When F_i at the asymmetric 70° GB (10 -6 -4 1)/(8 -6 -2 -9), hcp Ru (MLIP stability rank 3/79 (rank 1 most stable), solute coverage 0.99 atoms/nm²) is calculated with RPBE (remark: not checked against measurements), the segregation energy from its most stable site in bulk Ru (negative if bound) is -2.52 eV.